Simulation summary

We ran r2SCAN+U on hexagonal CoCuO2 (P63/mmc, hexagonal) (temperature: 300) and found that its four-phonon contribution to the total scattering rate of heat-carrying phonons at 300 K (BTE, r2SCAN+U) is 10 %, its thermal-conductivity-weighted median phonon mean free path Λ50 at 300 K (Boltzmann transport, r2SCAN with Hubbard U) is 163.1 nm and its gain in phonon thermal conductivity at 300 K with a single isotope per element (r2SCAN with a Hubbard U) is 2.4 %.